Simulation summary

According to r2SCAN+rVV10 with HSE06 band edges, Nb(110) on HfSiO4(101) (zircon structure) has an n-type SBH of 2.82 eV.
According to r2SCAN+rVV10, the Pm3̄n V₃Sn (110)/Pm3̄m SrTiO₃ (110) interface has a shortest interatomic distance across the interface of 1.84 angstrom and a potential step due to the interface dipole of -0.08 eV.